Calculated properties

* CaCd2As2 (P-3m1, No. 164), (11-20) surface, 6.7 Å thick film: PBE ionization energy 4.40 eV
* Ta2O5 (Cmmm, No. 65), chlorine dopant on an oxygen site (ClO) (site 3 of 3), 1 in every 20 substituted: SevenNet-0 (machine-learned potential) substitution energy 2.79 eV
* NaScNCl (R3m): HSE06 theoretical band gap 4.72 eV
* monoclinic AlNbO4 (C2/m, No. 12): LDA volume 11.5 Å³/atom
* ZnIn2 (I4/mcm, No. 140), (101) surface, 8.6 Å thick film: PBE density of states within about 0.2 eV of the Fermi level 0.473 states/eV per atom
* PdSeS (Pca21, No. 29): r2SCANh theoretical band gap 1.40 eV; vs experimental value: PdSeS (PdS2 type): band gap 0.65 eV
* rock-salt CsH: PBEsol lattice constant a 6.261 Å, density 3.624 g/cm³, mean distance to the nearest neighbour 3.131 Å, mean distance from Cs to its 6 nearest neighbours 3.131 Å; vs experimental value: a = 6.389 Å (rock-salt), density 3.41 g/cm³ (298 K)
* HfSnS4 (Imma, No. 74), chromium dopant on a tin site (CrSn), 1 in every 4 substituted: PBEsol substitution energy -0.36 eV